Simulation summary

Within RPBE//rev-vdW-DF2, H loss from CH3CHC* to give CH2CHC* and H* on the Si-terminated (210) facet of TiSi (axis convention b < c < a) is found to have a reaction barrier measured from the adsorbed reactant of 0.65 eV.
Within r2SCAN, an O atom (bonded to 3 In and 1 Zn; 2.83 Å from the defect) at an O vacancy holding one H (charge +1; as H on metal; the missing O was bonded to 4 In; nearest metals In at 2.1 Å, In at 2.2 Å, In at 2.3 Å, In at 2.6 Å and In at 3.5 Å) in amorphous In-Ga-Zn-O (In:Ga:Zn = 10:1:1) (remark: such values missed their lab check; a learned potential made the glass) is found to have a ¹⁷O C_Q of -2.71 MHz and a η_Q of 0.56.